Compound, Symmetry, Case, Method, Result
Al2Cu3Ti, "P6_3/mmc, hexagonal", "In replacing Al, 1 in 12", r2SCAN, cell length a 4.124 Å; lattice parameter c 11.15 Å; mean distance between the dopant and its 7 nearest neighbours 2.633 Å; ΔV_atom/V_atom 1.463 %
ZnAu5Pd2, "Pbam, orthorhombic", "Ni replacing Au (site 3 of 3), 1 in 20", PBEsol, substitutional energy 0.44 eV
β1-Ni3Si, -, "Pb replacing Si, 1 in 8", r2SCAN, DOS within ~0.4 eV of EF 0.624 states/eV per atom
AlNi8Zr3, "Cm, monoclinic", "Sc replacing Zr (next to 1 Al, 12 Ni and 3 Zr), 1 in 9", PBEsol, substitutional energy -0.14 eV